Calculated properties

At the r²SCAN-D4/SMD//B3LYP-D4 level, the aqueous cleavage of the Si-O bond of Si(NHSiH3)2(OH)-OSiH3 (a cluster model of silicon oxynitride) by F⁻ (3 further explicit waters, etchant at 1 mol/L, associative path) (remark: this method missed its lab check) shows a Gibbs energy barrier at 25 °C (largest rise from the reactants or any minimum reached first) of 57.6 kJ/mol and a log10 of the Eyring rate per bond in s⁻¹ (25 °C, 1 mol/L of etchant) of 2.7. According to HSE06 on r²SCAN geometries, an O atom (bonded to 1 In and 3 Zn at 1.95 to 2.48 Å) in amorphous In-Zn oxide (In:Zn = 1:1) (defect-free, quenched sample 4) (remark: such values missed their lab check; a learned potential made the glass; the sign means little, as η is near 1) has a quadrupole coupling C_Q of ¹⁷O of 4.42 MHz. At the PBE0-D3(BJ)/SMD//B3LYP-D4 level, the aqueous cleavage of the Si-Si bond of SiH2(OH)-SiH2PH2 (a cluster model of phosphorus-doped silicon) by F⁻ (1 M etchant, 3 more waters treated explicitly, associative channel) (remark: this method missed its lab check) shows a Gibbs energy barrier at 25 °C (largest rise from the reactants or any minimum reached first) of 55.9 kJ/mol and a log10 of the Eyring rate per bond in s⁻¹ (25 °C, 1 mol/L of etchant) of 3.0. According to r²SCAN-D4//PBE0-D3(BJ), the gas-phase reaction BH2(tBu) → BH3 + Me2C=CH2 (remark: the same calculation in ωB97M-V missed its lab check; the saddle lies below the separated products) has an activation enthalpy at 298 K (one step) of 54.8 kJ/mol.